First-principles data

MgGdAg (#189), (10-10) face, 6.6 Å thick layer | PBEsol (remark: not the ground state; doubtful: the cell's symmetry or starting geometry may have kept it from a lower structure) | density of states N(E) averaged over approximately E$_F$ ± 0.2 eV: 2.806 states/eV per atom | spin polarisation in the vicinity of the Fermi level: -65.34 %
zinc orthosilicate phase II, substitutional Mo impurity at the Zn site, 1 of 16 replaced | HSE06 | calculated largest eigenvalue gap in the neighborhood of the Fermi level: 2.558 eV | calculated HOMO-LUMO energy gap ΔE$_{HL}$: 1.204 eV | net magnetic moment of the simulation cell (spin only): 4 Bohr magnetons; vs measured: undoped Zn2SiO4 (willemite, R-3): band gap 5.4 eV
Al$_2$S$_2$Te (#109) | PET-OMAD-S+D3(BJ) (machine-learned potential) | C$_{44}$: 27.63 GPa | maximum zone-centre vibrational frequency of the computational cell: 487.1 cm⁻¹ | Poisson's ratio (Voigt–Reuss–Hill average): 0.180 | longitudinal wave velocity of the polycrystalline aggregate: 4.167 km/s | transverse acoustic velocity v$_T$ in polycrystalline form: 2.604 km/s | Debye temperature from elastic constants: 298.7 K
Sb$_3$Se$_2$ (#12) | r2SCAN | cell volume per atom: 28.6 Å^3/atom
HfTiNi$_2$ (#11), (010) face, 4.0 Å thick layer | HISS (remark: doubtful: it includes the strain energy of another functional's geometry) | surface formation energy: 2.23 J m⁻²
AlInGa2P3Sb (Pm) | PET-OMat-S (machine-learned potential) | bulk modulus B$_0$: 62 GPa
Ca$_2$MgCu$_2$ (#164) | r2SCAN | density of states N(E) averaged over approximately E$_F$ ± 0.4 eV: 0.635 states/eV per atom
MnNi$_3$ (#139), (100) face, 7.0 Å thick layer | r2SCAN | net magnetization: 1.53 μB/atom
RbEuS$_2$ (#166), (11-20) face, 4.1 Å thick layer | r2SCAN | largest local spin magnetic moment μ$_{spin}$: 6.139 Bohr magnetons
CuRhSiS$_4$ (#74) | PBEsol | calculated largest eigenvalue gap in the neighborhood of the Fermi level: 0.880 eV | calculated HOMO-LUMO energy gap ΔE$_{HL}$: 0.880 eV
Y$_3$CBi (#127) | r2SCAN | cell volume per atom: 23.7 Å^3/atom
La$_2$Au$_3$AgAl$_4$ (#115), neutral Al vacancy defect (site 1 of 3), 30-atom supercell, referenced to the pure elements | MS-PBEl (remark: doubtful: it includes the strain energy of another functional's geometry) | defect formation energy: 2.30 eV
AgBi$_2$S$_3$Cl (#11), (010) face, 9.9 Å thick layer | PBEsol | conduction band minimum below the vacuum level: 4.11 eV
CoPTe (#14), (010) face, 14.4 Å thick layer | mBEEF (remark: doubtful: it includes the strain energy of another functional's geometry) | surface formation energy: 1.04 J m⁻²
Ti$_3$AuAl$_2$ (#123) | r2SCAN+SOC | formation energy per atom: -0.46 eV per atom
NiAs-type BaO (P63/mmc), P substituting for O, 1 in 24 | r2SCAN+rVV10 (remark: doubtful) | calculated largest eigenvalue gap in the neighborhood of the Fermi level: 1.155 eV; vs measured: undoped BaO (rocksalt, Fm-3m): band gap 4.0 eV